Computed values

Within r²SCAN+rVV10, tetrakis(tert-butoxo)hafnium adsorbed on clean a-HfO2 surface (1.19 nm² cell) (remark: crowded by its periodic images; one patch of a glass that a learned potential made) is found to have a change in the cell's dipole moment on adsorption (positive if its positive end points outward) of 0.70 e Å, a ZPE correction to E_ads of 0.12 eV and a molar entropy of adsorption (harmonic) at 250 °C and 1 bar of -307 J/(mol K).
Within r²SCAN+rVV10, H2 adsorbed on methylated amorphous SiO2 (a model of SiOCH), with 2.8 Si-CH3 and 1.4 OH per nm², carrying the product of O-H* + WCl5 → O-WCl4* + HCl (1.45 nm² cell) (remark: one patch of a glass that a learned potential made; the reference surface relaxed to a lower form; the slab may have a lower form) is found to have a change in the cell's dipole moment on adsorption (positive if its positive end points outward) of 0.00 e Å, a ZPE correction to E_ads of 0.03 eV and a molar entropy of adsorption (harmonic) at 250 °C and 1 bar of -48 J/(mol K).
H2 adsorbed on a full inhibitor layer of benzaldehyde (bound by benzaldehyde → C7H5O* + ½ H2; 2.5 per nm²) on bare Ru(0001) (1.57 nm² cell) was studied in r²SCAN+rVV10 (remark: includes a rearrangement of the surface), where its change in the cell's dipole moment on adsorption (positive if its positive end points outward) equals 0.02 e Å, its work function change upon adsorption equals -0.03 eV, its ZPE correction to E_ads equals 0.14 eV and its molar entropy of adsorption (harmonic) at 250 °C and 1 bar equals -119 J/(mol K).
Within r²SCAN+rVV10, H2 adsorbed on a full inhibitor layer of butyltrihydroxysilane (bound by Si(nBu)(OH)3 + NH2* → SiC4H11O3* + NH3; 3.4 per nm²) on a-Si3N4 surface bearing 4.3 NH2 groups and 4.3 NH groups per nm² (1.16 nm² cell) (remark: one patch of a glass that a learned potential made; the slab has a lower form) is found to have a change in the cell's dipole moment on adsorption (positive if its positive end points outward) of 0.02 e Å, a ZPE correction to E_ads of 0.07 eV and a molar entropy of adsorption (harmonic) at 250 °C and 1 bar of -85 J/(mol K).